Computed values

a-SiO2 slab with 4.1 surface OH per nm², tricarbonyl(trimethylenemethane)ruthenium adsorbed on a full inhibitor layer of phenol (bound by phenol + OH* → C6H5O* + H2O; 4.1 per nm²), less one molecule per cell,, cell footprint 1.45 nm²
functional: optB88-vdW//r²SCAN+rVV10
remark: not checked against measurements; one patch of a glass that a learned potential made; the slab has a lower form
molecular adsorption energy (negative if bound): -0.81 eV

bare Cu(111), bis(acetylacetonato)dicarbonylruthenium adsorbed on a full inhibitor layer of aniline (bound by aniline → C6H6N* + ½ H2; 5.4 per nm²), less one molecule per cell,, 1.48 nm² cell
functional: rev-vdW-DF2//r²SCAN+rVV10
remark: not checked against measurements
molecular adsorption energy (negative if bound): -0.51 eV

clean NiAl(110), reaction BuSH → SBu* + H* (by S-H scission; BuSH = butanethiol), 0.92 nm² supercell, gas pressure 10 Pa
functional: transition-state theory on optB88-vdW//r²SCAN+rVV10
remark: r2SCAN+rVV10 missed its lab check on sticking probabilities; an unconfirmed saddle; with estimated vibrations
Arrhenius activation energy of the reaction from the adsorbed state (250 °C): 0.25 eV
log10 of the rate constant of the reaction from the adsorbed state in s⁻¹ (250 °C): 10.5
log10 of the reverse rate constant in s⁻¹ (250 °C): 3.7
log10 of the reaction probability per collision (250 °C): -0.2

clean TiN(100), reaction MoO2(acac)2 → C10H13MoO6* + H* (by C-H scission, on the surface's metal atoms; MoO2(acac)2 = bis(acetylacetonato)dioxomolybdenum) at a full inhibitor layer of aniline (bound by aniline → C6H6N* + ½ H2; 4.5 per nm²), less one molecule per cell,, cell footprint 1.78 nm²
functional: r²SCAN+rVV10
remark: not checked against measurements; other bonds change too
reaction energy (from the separated reactants to the adsorbed products): -0.26 eV

bare TaN(100) (cubic, distorted), MoCl5 adsorbed on a full inhibitor layer of bis(dimethylamino)dimethylsilane (bound by SiMe2(NMe2)2 → SiC4H12N* + C2H6N*; 1.3 per nm²), 1.54 nm² supercell, gas pressure 10 Pa
functional: transition-state theory on r²SCAN+rVV10
remark: not checked against measurements; its electronic state is in doubt; the ideal slab's distortion is peculiar to this cell; with estimated vibrations
log10 of the equilibrium fractional coverage by the intact molecule, ignoring reactions (400 °C): 0.0

bare W(110), reaction C6H13F3NSi* → C3H4F3* + C3H9NSi* at a full inhibitor layer of (dimethylamino)dimethyl(3,3,3-trifluoropropyl)silane (bound by SiMe2(C2H4CF3)(NMe2) → SiC6H13NF3* + CH3*; 1.3 per nm²), 1.48 nm² cell
functional: r²SCAN+rVV10
remark: this method missed its lab check on layers' densities and losses
activation barrier: 0.72 eV

pristine Ru(0001), HfCl4 adsorbed on a full inhibitor layer of 1,3-diisopropylimidazol-2-ylidene (bound by IiPr → C9H15N2* + ½ H2; 1.9 per nm²), cell footprint 1.57 nm²
functional: transition-state theory on rev-vdW-DF2//r²SCAN+rVV10
remark: not checked against measurements; with estimated vibrations
log10 of the rate constant of molecular desorption in s⁻¹ (150 °C): 12.8

hydroxylated monoclinic HfO2(-111), with 2.3 terminal OH and 2.3 bridging OH per nm², tetrakis(dimethylamido)hafnium adsorbed on a full inhibitor layer of aniline (bound by aniline + OH* → C6H6N* + H2O; 4.6 per nm²), 1.31 nm² cell
functional: transition-state theory on HSE06-D3(BJ)//r²SCAN+rVV10
remark: not checked against measurements; with estimated vibrations
log10 of the rate constant of molecular desorption in s⁻¹ (150 °C): 12.1

native oxide of Co metal (wurtzite CoO(0001) model, 5.7 bridging OH groups per nm²), reaction HfCl4 → HfCl3* + Cl* at a full inhibitor layer of 3-hexyne (bound by hexyne + H* → C6H11*; 2.8 per nm²), 1.40 nm² supercell, gas pressure 10 Pa
functional: transition-state theory on HSE06-D3(BJ)//r²SCAN+rVV10
remark: not checked against measurements; from a constrained structure, not a true saddle; the top may be a constrained point on the way into the layer; the top of the way in, as none of the reaction's own was located; with estimated vibrations
log10 of the rate constant of the reaction from the adsorbed state in s⁻¹ (250 °C): 5.5

amorphous Si2N2O surface model with NH2, OH and NH groups at respective areal densities of 1.7, 3.4 and 3.4 nm⁻², reaction Ru(PhEt)(Et-chd) → Ru(PhEt)* + Et-chd (Ru(PhEt)(Et-chd) = (1-ethyl-1,4-cyclohexadiene)(ethylbenzene)ruthenium), cell footprint 1.18 nm²
functional: r²SCAN+rVV10
remark: not checked against measurements; its edge-sharing tetrahedra may be unusually reactive; one patch of a glass that a learned potential made; the slab has a lower form
reaction energy (from the separated reactants to the separated products): 1.78 eV

β-Si3N4(0001) with 6.0 OH and 6.0 NH per nm², carrying the product of O-H* + Mo(MeCp)(CO)2(NO) → O-Mo(CO)2(NO)* + MeCpH, reaction Mo(CO)2(NO)* + H2 → Mo(CO)(NO)(H2)* + CO, 1.50 nm² cell
functional: HSE06-D3(BJ)//r²SCAN+rVV10
remark: not checked against measurements; a higher saddle may lie on the way; the precursor's own reaction is doubtful; the saddle may be that of another motion; the slab has a lower form
activation barrier (from the adsorbed state): 1.21 eV
transition-state energy (relative to the separated reactants): 0.94 eV

dimerized Si(100)-(2×1) slab bearing one NH2 per dimer along one side of the row and one H per dimer along the other, reaction N-H* + Ru(tmm)(CO)3 → N-Ru(CO)3(tmm·H)* (Ru(tmm)(CO)3 = tricarbonyl(trimethylenemethane)ruthenium), 1.18 nm² supercell, gas pressure 10 Pa
functional: transition-state theory on HSE06-D3(BJ)//r²SCAN+rVV10
remark: r2SCAN+rVV10 missed its lab check on sticking probabilities; the product can fall back, so it assumes a further step that takes 1 s; the saddle may be that of another motion; with estimated vibrations
log10 of the net rate per site in s⁻¹, ignoring competing reactions (150 °C): -14.3
log10 of the net rate per site in s⁻¹, ignoring competing reactions (250 °C): -14.3
log10 of the net rate per site in s⁻¹, ignoring competing reactions (350 °C): -14.3
log10 of the net rate per site in s⁻¹, ignoring competing reactions (450 °C): -14.3

rutile SnO2(110) terminated by 4.7 terminal and 4.7 bridging OH groups per nm², reaction O-H* + Ru(tmm)(CO)3 → O-Ru(CO)3(tmm·H)* (Ru(tmm)(CO)3 = tricarbonyl(trimethylenemethane)ruthenium) at a full inhibitor layer of (dimethylamino)trimethylsilane (bound by SiMe3(NMe2) + H* → SiC3H9* + C2H7N; 2.3 per nm²), less one molecule per cell,, cell footprint 1.29 nm²
functional: r²SCAN+rVV10
remark: not checked against measurements; sensitive to the slab's thickness
transition-state energy (relative to the separated reactants): 0.71 eV
activation barrier (from the adsorbed state): 1.43 eV
shift of the transition-state energy by the inhibitor (inhibited less uninhibited surface, each at its best site): 0.06 eV
reaction energy (from the separated reactants to the adsorbed products): -0.57 eV

Ge(100) (2×1) reconstructed surface with every dimer atom capped by one H, reaction Ge-H* + aniline → Ge-NHPh* + H2, 1.28 nm² supercell, gas pressure 10 Pa
functional: transition-state theory on ωB97M-V//r²SCAN+rVV10
remark: r2SCAN+rVV10 missed its lab check on sticking probabilities; a lower path may exist; with estimated vibrations
Arrhenius activation energy of the reaction from the adsorbed state (250 °C): 2.24 eV
log10 of the rate constant of the reaction from the adsorbed state in s⁻¹ (250 °C): -10.2
log10 of the reverse rate constant in s⁻¹ (250 °C): -5.4
log10 of the reaction probability per collision (250 °C): -22.9

clean (010) surface of orthorhombic NiSi (Pnma, b < a and b < c), reaction Ru(EtCp)2 → C14H17Ru* + H* (by C-H scission; Ru(EtCp)2 = bis(ethylcyclopentadienyl)ruthenium), cell footprint 1.13 nm²
functional: RPBE//r²SCAN+rVV10
remark: not checked against measurements; the slab has a lower form
reaction energy (from the separated reactants to the adsorbed products): 0.98 eV

pristine Mo(110), reaction [C6H5N]H* + AlCl3 → [C6H5N]AlCl2* + HCl at a full inhibitor layer of aniline (bound by aniline → C6H6N* + ½ H2; 2.6 per nm²), 1.54 nm² supercell, gas pressure 10 Pa
functional: transition-state theory on optB88-vdW//r²SCAN+rVV10
remark: not checked against measurements; from a constrained structure, not a true saddle; the products lie above the transition state; with estimated vibrations
log10 of the net rate per site in s⁻¹, ignoring competing reactions (150 °C): -12.2
log10 of the net rate per site in s⁻¹, ignoring competing reactions (250 °C): -7.0
log10 of the net rate per site in s⁻¹, ignoring competing reactions (350 °C): -3.7

F-terminated amorphous Al2O3 (7.2 F nm⁻²), reaction [C6H6N]H* + Ru(EtCp)2 → [C6H6N]Ru(EtCp)* + EtCpH (Ru(EtCp)2 = bis(ethylcyclopentadienyl)ruthenium) at a full inhibitor layer of aniline (bound by aniline → aniline*; 0.9 per nm²), cell footprint 1.11 nm²
functional: r²SCAN+rVV10
remark: an unconfirmed saddle; one patch of a glass that a learned potential made; the slab has a lower form
Bader charge of the reacting N atom at the transition state: -1.41 e
Bader charge of the reacting H atom at the transition state: 0.10 e
Bader charge of the reacting Ru atom at the transition state: 0.76 e
Bader charge of the reacting C atom at the transition state: -0.05 e

2×1 reconstruction of Ge(100) saturated with one H per dimer atom, compared against amorphous SiO2 carrying 4.1 OH per nm², initial uptake of B2H6 with no inhibitor, p_precursor = 10 Pa
functional: transition-state theory on HSE06-D3(BJ)//r²SCAN+rVV10 (no better than guessing on published processes)
remark: r2SCAN+rVV10 missed its lab check on sticking probabilities; first steps on ideal surfaces, not a film's selectivity; one patch of a glass that a learned potential made; the slab has a lower form; this approach missed its lab check on selectivity; uptake on H-terminated Ge is rough
log10 of the uptake rate on H-terminated Ge over that on SiO2 (400 °C): -2.7
log10 of the uptake rate on H-terminated Ge over that on SiO2 (500 °C): -2.2
log10 of the uptake rate on H-terminated Ge over that on SiO2 (600 °C): -1.9

hydroxylated monoclinic ZrO2(-111), with 4.5 bridging OH per nm², carrying the product of O-H* + Ru(PhEt)(Et-chd) → O-Ru(PhEt)(Et-chd·H)*, reaction Ru(PhEt)(Et-chd·H)* + H2 → RuH(PhEt)* + Et-chd·H2, cell footprint 1.33 nm²
functional: r²SCAN+rVV10
remark: not checked against measurements
reaction energy (from the separated reactants to the adsorbed products): -0.35 eV
reaction energy (from the separated reactants to the separated products): -0.23 eV
desorption energy of the gaseous product: 0.13 eV

amorphous WO3 with 4.1 OH/nm² (model of the native oxide on W), reaction C4H10O3P* + H2O → BuPO3H2 + OH* at a full inhibitor layer of butylphosphonic acid (bound by BuPO3H2 + OH* → PC4H10O3* + H2O; 1.4 per nm²), cell footprint 1.46 nm²
functional: optB88-vdW//r²SCAN+rVV10
remark: r2SCAN+rVV10 missed its lab check on layers' densities and losses; an approximate top, which may be no true saddle; an unconfirmed saddle; one patch of a glass that a learned potential made
activation barrier (from the adsorbed state): 1.88 eV
transition-state energy (relative to the separated reactants): 1.24 eV

pristine Co(0001), reaction Co(CO)3(NO) → Co(CO)3* + NO*, cell footprint 0.84 nm²
functional: RPBE//r²SCAN+rVV10
remark: not checked against measurements
reaction energy (from the separated reactants to the adsorbed products, with the surface annealed): -0.99 eV

bare RuO2(110), HfCl4 adsorbed on a full inhibitor layer of aniline (bound by aniline → C6H6N* + H*; 1.7 per nm²), 1.18 nm² cell
functional: transition-state theory on rev-vdW-DF2//r²SCAN+rVV10
remark: not checked against measurements; its electronic state is in doubt; r2SCAN+rVV10's magnetism here may be an artefact; with estimated vibrations
Arrhenius activation energy of molecular desorption (250 °C): 2.48 eV
log10 of the rate constant of molecular desorption in s⁻¹ (150 °C): -11.3
log10 of the rate constant of molecular desorption in s⁻¹ (250 °C): -5.6
log10 of the rate constant of molecular desorption in s⁻¹ (350 °C): -1.8

bare Pt(111), reaction Ru(cymene)(chd) → Ru(chd)* + cymene* (Ru(cymene)(chd) = (1,3-cyclohexadiene)(p-cymene)ruthenium), 1.07 nm² cell, gas at 10 Pa
functional: transition-state theory on optB88-vdW//r²SCAN+rVV10
remark: r2SCAN+rVV10 missed its lab check on sticking probabilities; crowded by its periodic images; from a constrained structure, not a true saddle; its electronic state is in doubt; the adsorbed molecule has a nearly broken bond; with estimated vibrations
Arrhenius activation energy of the reaction from the adsorbed state (250 °C): 0.35 eV
log10 of the rate constant of the reaction from the adsorbed state in s⁻¹ (250 °C): 9.2
log10 of the forward rate per site in s⁻¹, ignoring the reverse reaction (250 °C): 4.1

pristine Rh(111), reaction [C4H9S]* + Ru(EtCp)2 → EtCp* + [C4H9S]Ru(EtCp) (Ru(EtCp)2 = bis(ethylcyclopentadienyl)ruthenium) at a full inhibitor layer of butanethiol (bound by BuSH → C4H9S* + ½ H2; 7.0 per nm²), less one molecule per cell,, 0.99 nm² supercell, gas pressure 10 Pa
functional: transition-state theory on optB88-vdW//r²SCAN+rVV10
remark: not checked against measurements; an inhibitor lifts off the surface, over an unknown barrier; from a constrained structure, not a true saddle; its electronic state is in doubt; r2SCAN+rVV10's magnetism here may be an artefact; the reference layer relaxed to a lower form; with estimated vibrations
log10 of the rate constant of the reaction from the adsorbed state in s⁻¹ (250 °C): -55.0